With PBEsol ΔSCF on r2SCAN+rVV10 geometries, we obtain for a Hf atom (bonded to 4 N, and to 2 O of the surface) of intact adsorbed Hf(NMe2)4 on HfO$_2$(001) (monoclinic, hydroxylated, bridging OH at 7.6 nm⁻²) (surface concentration Γ = 0.95 nm⁻²) (remark: not checked against measurements; at best metastable, as a reacted form is lower; less sure for a transition metal in a compound) a Hf 4f7/2 core-level binding energy shift relative to hafnium bonded to 4 nitrogen atoms in gas-phase tetrakis(dimethylamido)hafnium of 0.58 eV.